Computed values

| compound | space group | system | method | remark | result | experiment |
|---|---|---|---|---|---|---|
| Al2Ga2N2AsSb | Pmm2 | - | HISS | - | average DOS within approximately ±0.4 eV of the Fermi level 0.104 states/eV per atom; maximum phonon frequency at Γ (simulation cell) 826.1 cm⁻¹ | - |
| TaWV2C4 | P2/m | - | HISS+SOC | - | theoretical band gap 0.00 eV | - |
| TiFeO3 | Amm2 | - | HSE06 | - | heat of formation -2.50 eV per atom | TiFeO3 (ilmenite, R-3): formation enthalpy = -1239 kJ/mol (298 K) |
| Ga5P3As2 | Imm2 | - | GFN1-xTB (tight binding) | - | θD from the mean sound velocity 333.7 K | - |
| Ga6NP5 | Pmm2 | - | LDA | doubtful: it includes the strain energy of another functional's geometry | heat of formation -0.38 eV per atom | - |
| Pt2Pd2Zn | Immm | - | PET-OMat-S (machine-learned potential) | - | incompressibility 180 GPa | - |
| Hg5Se3Te2 | Imm2 | - | SevenNet-0+D3(BJ) (machine-learned potential) | - | atomic volume 31.8 Å3/atom | - |
| La2Y2O4TeSe | Amm2 | -2% biaxial strain in the (001) plane | r²SCAN | - | strain-induced change in total energy 10.12 meV/atom; avg. in-plane stress (+ = tension) -4.166 GPa | - |
| Rh2ZnIn | P4/mmm | -1% biaxial strain in the (110) plane | HSE06 | - | theoretical band gap 0.00 eV | - |
| BaAgPO4 | I-4 | - | r2SCAN+D3(BJ) | - | atomic volume 18.5 Å3/atom | - |
| InGa2N2As | P3m1 | at 10 GPa | r²SCAN | - | length of lattice vector a 3.472 Å; length of lattice vector c 8.663 Å; crystallographic density Dx 6.558 g/cm³; average distance from each atom to its closest neighbor 2.004 Å; shortest As nearest-neighbour distance 2.287 Å; maximum distance from As to its first-shell neighbors 2.541 Å | - |
| W2GaP | P4mm | - | RPA@r2SCAN | - | heat of formation -0.09 eV per atom | - |
| ordered KAgCdSe1.5S0.5 | P1 | - | PBEsol | - | average high-frequency dielectric constant 5.502; long-wavelength refractive index n∞ averaged over polarisation directions 2.346 | - |
| TiSnPtS6 | R3 | at 4 GPa | r2SCAN+D3(BJ) | without LO-TO splitting | highest phonon wavenumber at q = 0 (without LO–TO splitting) 347 cm⁻¹ | - |
| KPbSb | P4/nmm | - | PET-OMAD-S (machine-learned potential) | without LO-TO splitting | highest phonon wavenumber at q = 0 (without LO–TO splitting) 107 cm⁻¹ | - |
| LaYCuZn | F-43m | - | r²SCAN | - | average DOS within approximately ±0.2 eV of the Fermi level 0.743 states/eV per atom; mean Fermi velocity ⟨vF⟩ 4.070 10⁵ m/s; isotropically averaged Drude plasma energy 4.092 eV; mean ρ0 × λ over crystal directions 14.72 10⁻¹⁶ Ω m² | - |
| As2Se5 | Fdd2 | - | r²SCAN | without LO-TO splitting | highest phonon wavenumber at q = 0 (without LO–TO splitting) 297 cm⁻¹ | - |
| Mg2PbSnSe4 | P2/m | on the lattice of Mg2PbSnS4 | HSE06 | - | theoretical band gap 0.41 eV | - |
| Pt2AgAu5 | I4/mmm | - | HSE06 | - | atomic volume 16.9 Å3/atom | - |
| Pt5CdP | P4/mmm | - | PBEsol | - | heat of formation -0.37 eV per atom | - |
| Cs2NaZnF6 | Fm-3m | - | PBEsol | without LO-TO splitting | highest phonon wavenumber at q = 0 (without LO–TO splitting) 400 cm⁻¹ | - |
| CdZn5SSe5 | Cm | - | TASK | - | theoretical band gap 2.73 eV | - |
| Ruddlesden-Popper Ba2ZrO4 | I4/mmm | at 12 GPa | LDA | - | average high-frequency dielectric constant 4.612; long-wavelength refractive index n∞ averaged over polarisation directions 2.147; birefringence Δn (ne − no) 0.043 | - |
| LaCuC2 | Cmcm | - | PBEsol | without LO-TO splitting | highest phonon wavenumber at q = 0 (without LO–TO splitting) 1320 cm⁻¹ | - |